RuNiTi2 (space group P4/mmm) was studied in r²SCAN, where its d ln μ/d ln V of the magnetic moment μ equals 2.12 and its bulk modulus of elasticity equals 193 GPa.
Within r²SCAN+rVV10, Bi2MnCa (space group P4/nmm) is found to have a d ln μ/d ln V of the magnetic moment μ of 0.20 and a bulk modulus of elasticity of 38.4 GPa.
Within r²SCAN, V5CrRu4 (space group P4/mmm) is found to have a d ln μ/d ln V of the magnetic moment μ of 6.80 and a bulk modulus of elasticity of 215 GPa.
Sr2NiTeO6 (space group I4/m) was studied in r²SCAN+U, where its d ln μ/d ln V of the magnetic moment μ equals 0.02 and its bulk modulus of elasticity equals 144 GPa.